Simulation summary

compound & space group & system & functional & calculated E_gap [eV] \\
\hline
TiSi3O8 & Pmm2 & - & HSE06 & 3.49 \\
LaLuS3 & C2/m & - & HSE06@PBE & 2.92 \\
Ru4GeSi3 & R3 & - & B3PW91 & 1.11 \\
MgZnSn2O6 & R3 & +2.4% biaxial strain in the (0001) plane, other dimensions held & HSE06@PBE & 3.39 \\